According to r2SCAN, Cu2CaF8 (I422, no. 97) has a formation energy of -2.29 eV/atom.
At the HSE06 with spin–orbit coupling level, K2SrCdSb2 (Pmc21) shows a undoped conductivity over relaxation time (600 K) of 0.0023 ×10¹⁸ per Ω m s and a undoped conductivity over relaxation time (900 K) of 0.044 ×10¹⁸ per Ω m s.